Simulation summary

RbSrFeO3 (space group Cmce, no. 64) / r2SCAN / highest spin magnetic moment among all atomic sites 3.860 μ_B
NiO (space group Fm-3m, no. 225), (001) in-plane biaxial strain of -1.2% / WC (remark: not the ground state) / computed E_gap 0.00 eV [expt.: unstrained NiO (Fm-3m): band gap = 3.55 eV (dip-coated, fired at 400 C)]
TiPtSi2 (space group Pmn21, no. 31) / PBE / mean density of states in a window of roughly ±0.2 eV centred on EF 0.374 states/eV per atom
Cs2Sr2Cl3Br3 (space group P-4m2) / PET-OMAD-S (machine-learned potential) / ΔHf -2.21 eV/atom
MgZr2N3Cl (space group P4/mmm) / AM05 / G_Hill 72.66 GPa / Hill-averaged Young's modulus 189.9 GPa / elastic stiffness c11 374.7 GPa / elastic stiffness c12 84.92 GPa / elastic stiffness c13 51.26 GPa / elastic stiffness c33 351.3 GPa
ScInO3 (space group R3c, no. 161), (10-10) in-plane biaxial strain of +1.5% / PBE / electron effective mass m* 0.39 m₀
SrMg2N2 (space group P-3m1, no. 164), (0001) in-plane biaxial strain of -1.2% / PBE0 / computed lowest direct bandgap 3.510 eV
InBiSb4Se6Te3, freestanding sheet, strained +2.4% along both in-plane axes / PET-MAD-S 1.6 (machine-learned potential) / E_strain 6.028 meV per atom / average in-plane stress (tensile positive) 1.090 N/m